{"formula": "SnCd₄Se₅", "sg": "I-4, no. 82", "case": "using the Cd₄ZnSe₅ cell parameters", "xc": "DFT (PBEsol)", "theoretical smallest direct gap [eV]": 1.200}
{"formula": "C₆N₆O₃", "sg": "P2₁/c, no. 14", "case": "external pressure of 2 GPa", "xc": "r²SCAN+D3(BJ)", "theoretical smallest direct gap [eV]": 3.864}
{"formula": "Bi6O8Te", "sg": "R-3", "xc": "DFT-LDA", "theoretical smallest direct gap [eV]": 1.774}
{"formula": "α-silver gallate", "experiment": "AgGaO2 (β, cristobalite structure, Pna21): band gap 2.18 eV", "xc": "SCAN0", "theoretical smallest direct gap [eV]": 4.649}
{"formula": "ordered In₀.₂₅Ga₀.₇₅P₀.₅Sb₀.₅", "sg": "Cmm2, no. 35", "case": "+3% axial strain in the [100] direction", "xc": "HSE06 hybrid DFT", "theoretical smallest direct gap [eV]": 0.580}
{"formula": "GeClBr", "sg": "C2/m, no. 12", "case": "external pressure of 6 GPa", "xc": "HSE06 hybrid DFT", "theoretical smallest direct gap [eV]": 2.785}
{"formula": "Zr2N2O", "sg": "C2/m", "case": "+2% biaxial strain in the (100) plane", "xc": "HSE06 hybrid DFT", "theoretical smallest direct gap [eV]": 3.023}
{"formula": "AlBiB₂O₆", "sg": "C2, no. 5", "xc": "DFT (PBEsol)", "theoretical smallest direct gap [eV]": 4.436}
{"formula": "NiCaBr₆", "sg": "R-3, no. 148", "xc": "r2SCAN meta-GGA", "theoretical smallest direct gap [eV]": 0.557}
{"formula": "zinc(II) sulfide", "sg": "I4/m, no. 87", "experiment": "ZnS (sphalerite, F-43m): band gap 3.6 eV", "xc": "DD-RSH-CAM", "theoretical smallest direct gap [eV]": 4.108}
{"formula": "Mg₂SnPb₂Se₅", "sg": "I4mm, no. 107", "xc": "r²SCAN-L", "theoretical smallest direct gap [eV]": 0.811}
{"formula": "Ba2Al3GaO8", "sg": "P3", "xc": "HISS", "theoretical smallest direct gap [eV]": 6.428}